Simulation summary

| compound | space group | functional | second-order elastic constant C44 [GPa] | Poisson's ratio (Hill) |
|---|---|---|---|---|
| Co-Cu compound CoCu2 | P-62m, No. 189 | EAM (force field) | 18.50 | 0.367 |